DFT results

NiZn2Si2 (C2/m, no. 12) | r²SCAN | mean atomic volume: 14.0 Å³/atom
Sr2CdBiSb (Cmc21, no. 36) | r2SCAN+rVV10 | mean atomic volume: 33.9 Å³/atom
Sr4CuFe3O12 (Im-3m, no. 229) | r2SCAN+U | mean atomic volume: 11.3 Å³/atom
Ni2IrTe4 (C2/m, no. 12) | r²SCAN | mean atomic volume: 21.1 Å³/atom